We ran r²SCAN+rVV10 on R-3m RbSmO2(10-14) on F-43m BP(110) and found that its work per unit area to separate the interface into two free surfaces is 0.359 J/m^2, its shortest interatomic distance across the interface is 3.01 Å and its interface dipole potential is -1.25 eV.

When tetragonal pentatungsten trisilicide (100)/hexagonal BaAgSb(10-10) is calculated with r²SCAN+rVV10 with HSE06 band edges (remark: this method failed a lab check: a barrier's change between two metals on one substrate), the n-type Schottky barrier is 0.261 eV and the p-type Schottky barrier is 0.0937 eV.

We ran r²SCAN+rVV10 on trigonal MgO<sub>2</sub>H<sub>2</sub>(0001) with a trigonal zirconium disulfide (0001) overlayer and found that its work per unit area to separate the interface into two free surfaces is 0.261 J/m^2, its shortest interatomic distance across the interface is 2.46 Å and its interface dipole potential is 0.996 eV.

When a film of cubic germanium telluride (100) on cubic gallium arsenide (100), fit 2 is calculated with r²SCAN+rVV10 with HSE06 band edges, the valence band offset of GeTe with respect to GaAs is 0.0971 eV and the conduction band offset of GeTe with respect to GaAs is -0.927 eV.